At the optB86b-vdW level, the AbA BcB stacking state of parallel-aligned bilayer H-MoTe2 (ε_biaxial = +4%, registry given bottom first, anions in caps) (remark: not checked against measurements; sensitive to the choice of valence shells) shows a d_int (distance between the layers' facing atomic planes) of 3.334 Å.
According to r2SCAN ΔSCF, an O atom (neighbours Ga at 1.86 Å (which has 5 O), In at 2.24 Å (5 O), In at 2.26 Å (5 O), In at 2.36 Å (6 O); 2.53 Å from the defect) at an O vacancy holding one H (charge +1; as H on metal; the missing O was bonded to 1 In and 2 Ga; nearest metals Ga at 1.9 Å, In at 2.0 Å, Ga at 2.9 Å, In at 3.1 Å and Zn at 3.3 Å) in amorphous indium gallium zinc oxide with an atomic ratio of In:Ga:Zn = 1:2:1 (remark: not checked against measurements; a learned potential made the glass; includes a lasting rearrangement of the glass; without the cell's charged background, about 0.2 eV higher per unit of positive charge) has an O 1s XPS binding energy shift vs. the mean over O atoms in the defect-free film of -0.14 eV.
At the HSE06 (partly with r2SCAN force constants) + T-matrix and Boltzmann transport level, cobalt incorporated on the carbon sublattice in 4H-silicon carbide [P63mc] (4H, C k site, -1 charge state, off-center Co, resembling a vacancy–interstitial pair, free-carrier scattering neglected, defect concentration 1×10²⁰ cm⁻³) (remark: the same calculation in r2SCAN missed its lab check on dopants that give free carriers; the defect's scattering is probably a little low; from a small supercell, whose images affect the defect strongly) shows an average phonon-defect scattering rate at 2 THz of 0.96 ns⁻¹, an average phonon-defect scattering rate at 3 THz of 6.8 ns⁻¹, an average phonon-defect scattering rate at 4 THz of 40 ns⁻¹, an average phonon-defect scattering rate at 6 THz of 300 ns⁻¹, an average phonon-defect scattering rate at 8 THz of 170 ns⁻¹ and an average phonon-defect scattering rate at 12 THz of 180 ns⁻¹.
According to r2SCAN+rVV10, Ruddlesden-Popper Ca2ZrO4 ((001) film at +2% biaxial strain, space group Pbca) (remark: not checked against measurements) has a ΔE_strain relative to the unstrained structure of 66.4 meV per formula unit and a mean in-plane stress (positive for tension) of 4.5 GPa.
According to dielectric-dependent range-separated hybrid r2SCAN, free-standing 2H-MoS2 monolayer with Nb at the S site (remark: such values missed their lab check) has a trap level Et − Ev (1+/0) of 1.22 eV, a trap depth Ec − Et (1+/0) of 1.53 eV, a (+1/0) charge transition level relative to the vacuum level of -5.44 eV, a trap level Et − Ev (0/1-) of 2.57 eV, a trap depth Ec − Et (0/1-) of 0.18 eV and a (0/-1) charge transition level relative to the vacuum level of -4.08 eV.
According to r2SCAN+rVV10, a free-standing (111) film of 5 cation layers cut from polar orthorhombic (Pca21) Hf0.5Zr0.5O2 (polar axis c, Hf and Zr in alternate planes, with 2 × (O replaced by 2 F) on each face per 45 Å² cell) (remark: not checked against measurements) has a cation interlayer distance d_1,2, counted from the positive polar face of 2.971 Å, a cation interlayer distance d_2,3, counted from the positive polar face of 2.968 Å, a cation interlayer distance d_3,4, counted from the positive polar face of 2.970 Å and a cation interlayer distance d_4,5, counted from the positive polar face of 2.981 Å.
According to ωB97M-V//ωB97X-D3(BJ), the gas-phase ion-pair formation e⁻ + SeH(OMe) → SeH⁻ + OCH3⁺ (rearranged) + e⁻ (remark: not checked against measurements) has a thermochemical reaction threshold ΔE(0 K) of 7.16 eV.
At the r2SCAN+rVV10 level, a surface Ir atom (bonded to 9 Ir, and to C of the adsorbate; 1.1 Å below the adsorbate-free surface's top heavy atom) beside intact adsorbed acetylacetone (enol) on 0.25 ML O(fcc)/Ir(111)-(2×2) (areal coverage of 0.98 per square nanometer) (remark: a bond of the surface opens) shows a d_min(Ir–Ir) of 2.72 Å, a longest Ir–Ir bond length of 2.77 Å and a distance from surface Ir to the bonded C atom of the adsorbate of 2.16 Å.